Computed values

amorphous Si83Al10Ba7 oxynitride with 65% N was studied in r2SCAN with HSE06's shift (remark: a learned potential made the glass), where its calculated Tauc band gap equals 4.77 eV and its refractive index at 633 nm equals 1.879.

amorphous B62Ba33Zr5 oxide was studied in r2SCAN with HSE06's shift (remark: a learned potential made the glass), where its calculated Tauc band gap equals 5.74 eV and its refractive index at 633 nm equals 1.670.

Within a learned potential, Ge–Sb–Se–S glass (19 at.% Ge, 7 at.% Sb, 34 at.% Se and 40 at.% S) is found to have a mass per unit volume of 3.377 g/cm3 and a total atom concentration of 32.79 atoms/nm³.

amorphous In76Hf14Ga5Si5 oxide was studied in r2SCAN with HSE06's shift (remark: a learned potential made the glass), where its refractive index at 633 nm equals 2.065.

Within r2SCAN with HSE06's shift, Ge–Sb–Te–Se glass (17 at.% Ge, 50 at.% Sb, 24 at.% Te and 9 at.% Se) (remark: a learned potential made the glass; this method failed a lab check: Tauc gap, between like materials) is found to have a calculated Tauc band gap of 0.365 eV.

Within DFT-r2SCAN, hafnium strontium oxide glass (Sr/(Hf+Sr) = 0.24) (remark: a learned potential made the glass) is found to have a low-frequency dielectric constant of 17.3.

Within r2SCAN with HSE06's shift, amorphous Si88Al12 oxynitride with 79% N (remark: a learned potential made the glass) is found to have a calculated Tauc band gap of 4.88 eV and a refractive index at 633 nm of 1.960.

Within r2SCAN+rVV10, silicon yttrium oxide glass (Y/(Si+Y) = 0.18) (remark: a learned potential made the glass) is found to have a density (d) of 2.796 g/cm3, a modulus of elasticity in tension of 69.8 GPa, an average cation CN of 4.32, a mean bond length ⟨d⟩ of 1.777 angstrom and a formation energy per atom of -3.10 eV atom⁻¹.

amorphous Sn43In36Ge21 oxide was studied in DFT-r2SCAN (remark: a learned potential made the glass), where its low-frequency dielectric constant equals 15.0.

Within r2SCAN+rVV10, amorphous Si62Ca29B9 oxide (remark: a learned potential made the glass) is found to have a density (d) of 2.561 g/cm3, a modulus of elasticity in tension of 65.0 GPa, an average cation CN of 4.55, a mean bond length ⟨d⟩ of 1.913 angstrom and a formation energy per atom of -3.06 eV atom⁻¹.

Within r2SCAN with HSE06's shift, Ge–Sb–Te–Se glass (9 at.% Ge, 17 at.% Sb, 10 at.% Te and 64 at.% Se) (remark: a learned potential made the glass; this method failed a lab check: Tauc gap, between like materials) is found to have a calculated Tauc band gap of 1.29 eV.

Within DFT-HSE06, SiTaON glass (18.4 at.% Si, 13.9 at.% Ta, 59.5 at.% O and 8.1 at.% N) (remark: a learned potential made the glass) is found to have a calculated E$_{g}$ including tail states of 3.92 eV.

Within r2SCAN+rVV10, SiBON glass (31.9 at.% Si, 6.5 at.% B, 37.6 at.% O and 24 at.% N) (remark: a learned potential made the glass) is found to have a density (d) of 2.522 g/cm3, a modulus of elasticity in tension of 124 GPa, an average cation CN of 3.82, a mean bond length ⟨d⟩ of 1.643 angstrom and a formation energy per atom of -2.06 eV atom⁻¹.

aluminum gallium indium oxide glass (Al$_{0.4}$Ga$_{0.38}$In$_{0.22}$O$_{1.5}$) was studied in r2SCAN with HSE06's shift (remark: a learned potential made the glass), where its refractive index at 633 nm equals 1.851.

Within r2SCAN with HSE06's shift, niobium germanium bismuth tellurium oxide glass (Nb/(Nb+Ge+Bi+Te) = 0.25, Ge/(Nb+Ge+Bi+Te) = 0.13, Bi/(Nb+Ge+Bi+Te) = 0.05) (remark: a learned potential made the glass) is found to have a calculated Tauc band gap of 3.70 eV and a refractive index at 633 nm of 2.163.

silica glass was studied in r2SCAN with HSE06's shift (remark: a learned potential made the glass), where its calculated Tauc band gap equals 8.11 eV and its refractive index at 633 nm equals 1.456.